[PBE0-D3(BJ)/SMD//B3LYP-D4] wet-etch step in which aqueous F⁻ breaks the Si-Ge bond of the SiGe cluster model Si(GeH3)2F-GeH3, explicit solvation by 3 further H2O, 1 mol dm⁻³ etchant, by an associative mechanism (remark: this method missed its lab check; ωB97M-V's barriers for Ge and SiGe are far above those from measured etch rates): Gibbs free energy of activation ΔG‡ at 25 °C for the greatest climb from the reactants or any previously reached minimum = 62.7 kJ/mol, log₁₀(k_TST/s⁻¹) per bond (25 °C, [etchant] = 1 M) = 1.8
[r2SCAN-D4/SMD//B3LYP-D4] the aqueous cleavage of the Si-N bond of Si(NH2)2(OH)-NH2 (a cluster model of silicon nitride) by water (helped by H3PO4), 3 further explicit waters, etchant at 1 mol/L, an alternative to the lowest path found, associative path (remark: this method missed its lab check; ωB97M-V's Si-N barriers are far below those from measured etch rates): Gibbs free energy of activation ΔG‡ at 25 °C for the greatest climb from the reactants or any previously reached minimum = 35.0 kJ/mol
[ωB97M-V/SMD//B3LYP-D4] the aqueous cleavage of the Si-O bond of SiF3-OSi(CH3)3 (a cluster model of a silylated oxide or low-k film) by H3PO4, 3 further explicit waters, etchant at 1 mol/L, associative path (remark: this method missed its lab check): Gibbs free energy of activation ΔG‡ at 25 °C for the greatest climb from the reactants or any previously reached minimum = 56.0 kJ/mol, log₁₀(k_TST/s⁻¹) per bond (25 °C, [etchant] = 1 M) = 3.0, log k_2 (Eyring, per bond, k_2 in M⁻¹ s⁻¹, 25 °C, infinite dilution) = 3.0
[r2SCAN-D4/SMD//B3LYP-D4] aqueous cleavage of the Si-H bond of Si(OSiH3)3-H (a cluster model of silicon's native oxide) by water (helped by HF), associative alternative to the lowest reaction path identified, at 1 M etchant with 3 more explicit waters (remark: this method missed its lab check): Gibbs free energy of activation ΔG‡ at 25 °C for the greatest climb from the reactants or any previously reached minimum = 107.9 kJ/mol
[r2SCAN-D4/SMD//B3LYP-D4] oxidation of the Ge-Si bond in the SiGe cluster model GeF3-SiH3 by aqueous peracetic acid, microsolvated by 3 additional H2O, etchant at 1 M, multistep oxidative route, not the lowest identified (remark: this method missed its lab check; rough, as a constrained structure stands in for a saddle; ωB97M-V's barriers for Ge and SiGe are far above those from measured etch rates): Gibbs free energy of activation ΔG‡ at 25 °C for the greatest climb from the reactants or any previously reached minimum = 33.0 kJ/mol
[PBE0-D3(BJ)/SMD//B3LYP-D4] attack of water on Si(OH)3-OSn(OH)3 (a cluster representing tin silicate) that breaks the Si–O bond in aqueous solution, pure water, 3 explicit water molecules added, via the associative pathway (remark: this method missed its lab check; the metal has fewer neighbors than in many solids, so may react far more easily than its film; the metal may hold too few waters; forms with a further bridge, which can be much lower, were left out): Gibbs free energy of activation ΔG‡ at 25 °C for the greatest climb from the reactants or any previously reached minimum = 66.7 kJ/mol, per-bond log10 TST rate (rate in s⁻¹) in water alone at T = 25 °C = 1.1
[LC-ωPBE-D3(BJ)/SMD//B3LYP-D4] the aqueous oxidation of the Ge-S bond of GeH2(OH)-SGeH3 (a cluster model of GeS2) by H2O2, 3 further explicit waters, etchant at 1 mol/L, multistep oxidation (remark: this method missed its lab check; leaves out a competing branch in which the oxidant splits; B3LYP-D4 and ωB97M-V disagree, so the saddle may be misplaced): Gibbs free energy of activation ΔG‡ at 25 °C for the greatest climb from the reactants or any previously reached minimum = 192.2 kJ/mol, log₁₀(k_TST/s⁻¹) per bond (25 °C, [etchant] = 1 M) = -20.9
[r2SCAN-D4/SMD//B3LYP-D4] hydrolysis of the Si–H bond of the silicon cluster model SiH2(SiH3)-H in water, pure water, 3 explicit water molecules added, direct reaction, no adduct formed (remark: this method missed its lab check): Gibbs free energy of activation ΔG‡ at 25 °C for the greatest climb from the reactants or any previously reached minimum = 111.9 kJ/mol, per-bond log10 TST rate (rate in s⁻¹) in water alone at T = 25 °C = -6.8
[r2SCAN-D4/SMD//B3LYP-D4] wet-etch step in which aqueous F⁻ breaks the Ge-Si bond of the SiGe cluster model GeH(OH)2-SiH3, extra explicit waters: 3, etchant: 1 M, mechanism: direct (no adduct), path: alternative to the lowest found (remark: this method missed its lab check; ωB97M-V's barriers for Ge and SiGe are far above those from measured etch rates): Gibbs free energy of activation ΔG‡ at 25 °C for the greatest climb from the reactants or any previously reached minimum = 126.8 kJ/mol
[PBE0-D3(BJ)/SMD//B3LYP-D4] Si-H bond cleavage in Si(GeH3)2(SiH3)-H (SiGe cluster model) by aqueous OH⁻, associative alternative to the lowest reaction path identified, at 1 M etchant with 3 more explicit waters (remark: this method missed its lab check): Gibbs free energy of activation ΔG‡ at 25 °C for the greatest climb from the reactants or any previously reached minimum = 83.0 kJ/mol
[r2SCAN-D4/SMD//B3LYP-D4] aqueous cleavage of the Si-Si bond of SiF-Si under the dimer of a nine-atom cage cut from Si(100) and capped with H (a cluster model of silicon) by HF, explicit solvation by 3 further H2O, 1 mol dm⁻³ etchant, by an associative mechanism (remark: this method missed its lab check): Gibbs free energy of activation ΔG‡ at 25 °C for the greatest climb from the reactants or any previously reached minimum = 82.2 kJ/mol, log₁₀(k_TST/s⁻¹) per bond (25 °C, [etchant] = 1 M) = -1.6
[r2SCAN-D4/SMD//B3LYP-D4] aqueous-phase reaction of H3PO4 with Si(SiH3)F2-SiH3 (Si cluster model) that breaks the Si-Si bond, explicit solvation by 3 further H2O, 1 mol dm⁻³ etchant, by an associative mechanism (remark: this method missed its lab check): Gibbs free energy of activation ΔG‡ at 25 °C for the greatest climb from the reactants or any previously reached minimum = 84.1 kJ/mol, log₁₀(k_TST/s⁻¹) per bond (25 °C, [etchant] = 1 M) = -1.9
[PBE0-D3(BJ)/SMD//B3LYP-D4] water-induced Si-C bond scission in the Si(OH)3-CH2SiH3 cluster model of SiC or SiCO in aqueous solution, 3 further explicit waters, in pure water, an alternative to the lowest path found, dissociative path (remark: this method missed its lab check): Gibbs free energy of activation ΔG‡ at 25 °C for the greatest climb from the reactants or any previously reached minimum = 186.5 kJ/mol
[r2SCAN-D4/SMD//B3LYP-D4] aqueous cleavage of the Hf-O bond of Hf(OH)3-OHf(OH)3 (a cluster model of HfO2) by oxalic acid, with 3 extra explicit water molecules and 1 M etchant, route where the new group first attaches to the metal (remark: this method missed its lab check; rough, as its top isn't a saddle; the metal has fewer neighbors than in many solids, so may react far more easily than its film; the metal may hold too few waters; ωB97M-V's barriers on metals are below measured ones; forms with a further bridge, which can be much lower, were left out): Gibbs free energy of activation ΔG‡ at 25 °C for the greatest climb from the reactants or any previously reached minimum = 62.5 kJ/mol, log₁₀(k_TST/s⁻¹) per bond (25 °C, [etchant] = 1 M) = 1.8
[ωB97M-V/SMD//B3LYP-D4] Si–H bond cleavage in the silicon cluster model Si(SiH3)3-H by NH2O⁻ in aqueous solution, explicit solvation by 3 further H2O, 1 mol dm⁻³ etchant, by an associative mechanism (remark: this method missed its lab check): Gibbs free energy of activation ΔG‡ at 25 °C for the greatest climb from the reactants or any previously reached minimum = 76.2 kJ/mol, log₁₀(k_TST/s⁻¹) per bond (25 °C, [etchant] = 1 M) = -0.6, log k_2 (Eyring, per bond, k_2 in M⁻¹ s⁻¹, 25 °C, infinite dilution) = -0.6
[ωB97M-V/SMD//B3LYP-D4] aqueous oxidation of the Si-Si bond of Si(SiH3)(CH3)(OH)-SiH3 (a cluster model of silicon with carbon) by peracetic acid, stepwise oxidative pathway, 1 M etchant, 3 added explicit waters (remark: this method missed its lab check): Gibbs free energy of activation ΔG‡ at 25 °C for the greatest climb from the reactants or any previously reached minimum = 101.0 kJ/mol, log₁₀(k_TST/s⁻¹) per bond (25 °C, [etchant] = 1 M) = -4.9, log k_2 (Eyring, per bond, k_2 in M⁻¹ s⁻¹, 25 °C, infinite dilution) = -4.9
[DLPNO-CCSD(T)/CBS//B3LYP-D4 plus ωB97M-V/SMD solvation] Si-Si bond cleavage in Si(SiH3)F2-SiH3 (a cluster model of silicon) by HF2⁻ in aqueous solution, explicit solvation by 3 further H2O, 1 mol dm⁻³ etchant, by an associative mechanism (remark: this method missed its lab check): Gibbs free energy of activation ΔG‡ at 25 °C for the greatest climb from the reactants or any previously reached minimum = 72.8 kJ/mol, log₁₀(k_TST/s⁻¹) per bond (25 °C, [etchant] = 1 M) = 0.0
[ωB97M-V/C-PCM//B3LYP-D4] aqueous cleavage of the Si-F bond of Si(OSiH3)(OH)2-F (a cluster model of fluorinated SiO2) by OH⁻, associative alternative to the lowest reaction path identified, at 1 M etchant with 3 more explicit waters (remark: this method missed its lab check): Gibbs free energy of activation ΔG‡ at 25 °C for the greatest climb from the reactants or any previously reached minimum = 56.1 kJ/mol
[PBE0-D3(BJ)/SMD//B3LYP-D4] aqueous cleavage of the Si-O bond of SiH2(OH)-OSiH3 (a cluster model of hydrogen silsesquioxane) by water (helped by H3PO4), extra explicit waters: 3, etchant: 1 M, mechanism: direct (no adduct), path: alternative to the lowest found (remark: this method missed its lab check): Gibbs free energy of activation ΔG‡ at 25 °C for the greatest climb from the reactants or any previously reached minimum = 74.4 kJ/mol
[PBE0-D3(BJ)/SMD//B3LYP-D4] H2SO4-assisted hydrolysis of the B-O bond in B(OH)2-OSi(OH)3 (a borosilicate glass cluster model) in aqueous solution, 3 more waters included explicitly, 1 mol dm⁻³ etchant with its components already associated, proceeds associatively, not by the lowest path found (remark: this method missed its lab check): Gibbs free energy of activation ΔG‡ at 25 °C for the greatest climb from the reactants or any previously reached minimum = 55.5 kJ/mol
[LC-ωPBE-D3(BJ)/SMD//B3LYP-D4] the aqueous cleavage of the Si-O bond of Si(CH3)3-OSiH3 (a cluster model of a low-k organosilicate) by OH⁻ with N(CH3)4⁺, 3 further explicit waters, etchant at 1 mol/L, its parts already together, associative path (remark: this method missed its lab check): Gibbs free energy of activation ΔG‡ at 25 °C for the greatest climb from the reactants or any previously reached minimum = 75.2 kJ/mol, log10 of the pseudo-first-order Eyring rate constant per bond in s⁻¹ at 25 °C and 1 mol/L preassociated etchant = -0.4
[r2SCAN-D4/SMD//B3LYP-D4] aqueous-phase scission of the silicon–oxygen bond in SiF3-OSi(OH)3 (a molecular model for SiO2) by the OH⁻ ion, explicit solvation by 3 further H2O, 1 mol dm⁻³ etchant, by an associative mechanism (remark: this method missed its lab check): Gibbs free energy of activation ΔG‡ at 25 °C for the greatest climb from the reactants or any previously reached minimum = 58.2 kJ/mol, log₁₀(k_TST/s⁻¹) per bond (25 °C, [etchant] = 1 M) = 2.6
[ωB97M-V/C-PCM//B3LYP-D4] reaction of liquid water with Ge(SiH3)F2-H (a cluster model of SiGe) that breaks the Ge-H bond, 3 additional explicit water molecules, pure water, direct pathway without an adduct, not the lowest path found (remark: this method missed its lab check; ωB97M-V's barriers for Ge and SiGe are far above those from measured etch rates): Gibbs free energy of activation ΔG‡ at 25 °C for the greatest climb from the reactants or any previously reached minimum = 124.5 kJ/mol
[PBE0-D3(BJ)/SMD//B3LYP-D4] H3PO4-assisted aqueous reaction of H2O with the ring cluster Si(OH)2NH(SiH2NH)3 (a model of silicon nitride) that breaks the Si–N bond of Si(OH)2-NH, explicit solvation by 3 further H2O, 1 mol dm⁻³ etchant, by an associative mechanism (remark: this method missed its lab check; ωB97M-V's Si-N barriers are far below those from measured etch rates): Gibbs free energy of activation ΔG‡ at 25 °C for the greatest climb from the reactants or any previously reached minimum = 48.9 kJ/mol, log₁₀(k_TST/s⁻¹) per bond (25 °C, [etchant] = 1 M) = 4.2
[PBE0-D3(BJ)/SMD//B3LYP-D4] the aqueous cleavage of the Si-O bond of Si(OSiH3)2(NH2)-OSiH3 (a cluster model of silicon oxynitride) by HF with H3O⁺, 3 further explicit waters, etchant at 1 mol/L, its parts already together, associative path (remark: this method missed its lab check; probably overstates the barrier, as another protonated group would leave first): Gibbs free energy of activation ΔG‡ at 25 °C for the greatest climb from the reactants or any previously reached minimum = 43.0 kJ/mol, log10 of the pseudo-first-order Eyring rate constant per bond in s⁻¹ at 25 °C and 1 mol/L preassociated etchant = 5.3
[r2SCAN-D4/SMD//B3LYP-D4] the aqueous cleavage of the Si-F bond of Si(SiH3)3-F (a cluster model of silicon after a halogen's etch) by water, 3 further explicit waters, in pure water, associative path (remark: this method missed its lab check): Gibbs free energy of activation ΔG‡ at 25 °C for the greatest climb from the reactants or any previously reached minimum = 66.7 kJ/mol, per-bond log10 TST rate (rate in s⁻¹) in water alone at T = 25 °C = 1.1
[PBE0-D3(BJ)/SMD//B3LYP-D4] the aqueous cleavage of the Si-Cl bond of SiH3-Cl by HF2⁻, 3 further explicit waters, etchant at 1 mol/L, associative path (remark: this method missed its lab check; rough, as its top isn't a saddle): Gibbs free energy of activation ΔG‡ at 25 °C for the greatest climb from the reactants or any previously reached minimum = 25.4 kJ/mol, log₁₀(k_TST/s⁻¹) per bond (25 °C, [etchant] = 1 M) = 8.3
[ωB97M-V/C-PCM//B3LYP-D4] HF-promoted aqueous-phase hydrolysis of the Ge-Si linkage in the Ge(SiH3)(OH)2-SiH3 cluster representing SiGe, explicit solvation by 3 extra waters, 1 molar etchant, direct channel, not via an adduct (remark: this method missed its lab check; ωB97M-V's barriers for Ge and SiGe are far above those from measured etch rates): Gibbs free energy of activation ΔG‡ at 25 °C for the greatest climb from the reactants or any previously reached minimum = 165.9 kJ/mol, log₁₀(k_TST/s⁻¹) per bond (25 °C, [etchant] = 1 M) = -16.3
[r2SCAN-D4/SMD//B3LYP-D4] cleavage of the Ga–As bond by HBr in water for the Ga(OH)2(H2O)-AsH2 cluster model of GaAs, pathway with the new ligand coordinating to the metal first, 3 additional explicit waters, preformed etchant complex at 1 mol/L (remark: this method missed its lab check; the metal has fewer neighbors than in many solids, so may react far more easily than its film; the metal may hold too few waters; ωB97M-V's barriers on metals are below measured ones): Gibbs free energy of activation ΔG‡ at 25 °C for the greatest climb from the reactants or any previously reached minimum = 65.3 kJ/mol, log10 of the pseudo-first-order Eyring rate constant per bond in s⁻¹ at 25 °C and 1 mol/L preassociated etchant = 1.4
[LC-ωPBE-D3(BJ)/SMD//B3LYP-D4] aqueous cleavage of the Si-O bond of Si(OSiH3)(OH)2-OSiH3 (a cluster model of SiO2) by water (helped by acetic acid), explicit solvation by 3 further H2O, 1 mol dm⁻³ etchant, by an associative mechanism (remark: this method missed its lab check): Gibbs free energy of activation ΔG‡ at 25 °C for the greatest climb from the reactants or any previously reached minimum = 77.9 kJ/mol, log₁₀(k_TST/s⁻¹) per bond (25 °C, [etchant] = 1 M) = -0.9
[ωB97M-V/SMD//B3LYP-D4] rupture of the Si–N linkage upon H2F3⁻ attack on Si(NH2)3–N(SiH3)2 (a molecular model of silicon nitride) in aqueous media, explicit solvation by 3 further H2O, 1 mol dm⁻³ etchant, by an associative mechanism (remark: this method missed its lab check; probably overstates the barrier, as another protonated group would leave first; ωB97M-V's Si-N barriers are far below those from measured etch rates): largest free energy barrier at 25 °C measured from the reactants or any preceding on- or off-pathway minimum = 79.4 kJ/mol, log₁₀(k_TST/s⁻¹) per bond (25 °C, [etchant] = 1 M) = -1.1
[LC-ωPBE-D3(BJ)/SMD//B3LYP-D4] aqueous cleavage of the Ge-O bond of Ge(OH)3-OSiH3 (a cluster model of SiGe's oxide) by NH2OH (by its O), explicit solvation by 3 further H2O, 1 mol dm⁻³ etchant, by an associative mechanism (remark: this method missed its lab check): Gibbs free energy of activation ΔG‡ at 25 °C for the greatest climb from the reactants or any previously reached minimum = 63.7 kJ/mol, log₁₀(k_TST/s⁻¹) per bond (25 °C, [etchant] = 1 M) = 1.6